CaTlB5O10 (P2_1/c, monoclinic) by HSE -> calculated minimum direct energy gap 4.00 eV
magnesium selenide (MgSe) (P4/nmm, tetragonal) by r2SCAN+rVV10 -> formation energy per atom -1.32 eV atom⁻¹ [measured: MgSe (phase not stated): formation enthalpy = -65.2 kcal/mol (298 K)]
ZnCoFe6 (P4/mmm, tetragonal), (0 0 1) facet, slab: large by r²SCAN -> r²SCAN ΔE_ads(H) -0.30 eV, r²SCAN ΔE_ads(N) -1.35 eV, E_ads(H) − E_ads(N) (r2SCAN) 1.05 eV
Si4Te5Se3 (I-4c2, tetragonal) by r²SCAN -> volume 33.2 Å^3/atom